- C15b Laves phase MgCu$_{4}$Sn: r²SCAN real part of the dielectric function at 633 nm -26, imaginary dielectric function ε$_{2}$(633 nm) 36
- CrNi5 (Cmmm): r²SCAN cell volume per atom 10.8 Å^3/atom
- TiSi2-type RuAl$_{2}$: r²SCAN electron effective mass m* 1.30 m_e
- Y$_{2}$Mo$_{3}$Si$_{4}$ (P2$_{1}$/c): r²SCAN number of electrons in occupied 4d states per Y atom 2.3, centre of gravity of the occupied Y 4d states with respect to the Fermi energy -2.95 eV, number of electrons in occupied 4d states per Mo atom 5.4, centre of gravity of the occupied Mo 4d states with respect to the Fermi energy -2.59 eV, number of electrons in occupied 3p states per Si atom 2.8, centre of gravity of the occupied Si 3p states with respect to the Fermi energy -3.56 eV
- Pb$_{2}$CdPtO$_{6}$ (Cmmm): r²SCAN total spin moment M$_{spin}$ with spin–orbit coupling (SOC) 0.08 μB per formula unit
- La$_{3}$GeC (Pmc2$_{1}$): r²SCAN average Bader volume per La atom 25.0 Å^3, average Bader volume per Ge atom 41.8 Å^3, average Bader volume per C atom 18.0 Å^3
- Sr$_{5}$Sn$_{2}$Bi$_{6}$ (Pbam): r2SCAN+rVV10 electric field gradient (EFG) V$_{zz}$ at tin nuclei -2.33 ×10²¹ V/m², Sn quadrupolar asymmetry parameter η$_{Q}$ 0.08
- Pa$_{2}$CrCo$_{3}$P$_{4}$ (P$\bar{4}$m2): r²SCAN E$_{form}$ -0.92 eV/atom
- V$_{4}$GaSnC$_{2}$ (P$\bar{6}$m2): r²SCAN E$_{form}$ -0.46 eV/atom
- Pd$_{2}$TeSe$_{2}$ (P2$_{1}$/m): r²SCAN resistivity–mean free path product along the worst axis 43.2 ×10⁻¹⁶ Ω m²
- Ni$_{3}$Au$_{2}$Al$_{2}$ (R$\bar{3}$m): r²SCAN resistivity–mean free path product along the worst axis 9.50 ×10⁻¹⁶ Ω m²
- Mg2InNbO6 (R3): HSE06 computed smallest direct gap 5.03 eV, computed E$_{g}$ (with SOC) 4.87 eV
- MgZr$_{2}$Ag (P4mm): r²SCAN number of electrons in occupied 4d states per Zr atom 3.1, centre of gravity of the occupied Zr 4d states with respect to the Fermi energy -1.54 eV, number of electrons in occupied 4d states per Ag atom 9.8, centre of gravity of the occupied Ag 4d states with respect to the Fermi energy -5.38 eV
- Zn$_{6}$Ga$_{2}$Al (P$\bar{1}$): r²SCAN wavelength of the reflectance dip 610 nm, reflectivity at the dip 82 %
- Ag5Au6Ga (Immm): r²SCAN average Bader volume per Ag atom 15.7 Å^3, average Bader volume per Au atom 19.3 Å^3, average Bader volume per Ga atom 12.8 Å^3
- Ti$_{3}$SBr$_{4}$Cl$_{3}$ (P3): r2SCAN+U+rVV10 effective hole mass parallel to the ab plane 6.6 m_e, effective mass of holes in the c direction 18 m_e
- MgRhCuAg (F-43m): r²SCAN average Mg Bader charge 1.59 e, average Rh Bader charge -1.02 e, average Cu Bader charge -0.01 e, average Ag Bader charge -0.56 e
- LaBiMn2O6 (Pmc21): HSE06 computed E$_{g}$ 1.45 eV
- Hf$_{5}$Ru$_{4}$Zn (P4/mmm): r²SCAN average Hf Bader charge 1.51 e, average Ru Bader charge -1.62 e, average Zn Bader charge -1.06 e
- NbOCl3 (P42/mnm): r2SCAN+rVV10 shifted to the HSE06 gap direct absorption onset at α = 1 μm⁻¹ 3.72 eV, computed blueshift of the absorption onset from the bandgap 0.19 eV, direct absorption onset at α = 10 μm⁻¹ 3.99 eV, optical absorption coefficient for vertical transitions at a wavelength of 589 nm 0.00 per μm, ideal solar cell efficiency η (thickness L = 0.5 μm, direct absorption) 0.5 %
- Mg$_{3}$Zr$_{3}$N (Fd$\bar{3}$m): r²SCAN computed E$_{g}$ 0.00 eV
- C6H7AuN4 (P-1): r2SCAN+rVV10 m$_{e}$* at 24° from [01$\bar{1}$] 1.9 m_e, m$_{e}$* at 16° from [111] 2.9 m_e, conduction-band effective mass at 12° from the a axis 6.8 m_e
- Sr3Sn2Ge2 (Immm): r²SCAN electronic density of states at the Fermi level N(E$_{F}$) 0.42 per eV per atom
- 6H-silicon carbide: r²SCAN in-plane electron effective mass m*$_{ab}$ 0.36 m_e, effective electron mass in the c direction 2.0 m_e [experimental value: electron mass = 0.42 m_e (6H, in the basal plane, geometric mean of the M-Gamma and M-K masses), electron mass = 2 m_e (6H, along c, 298 K)]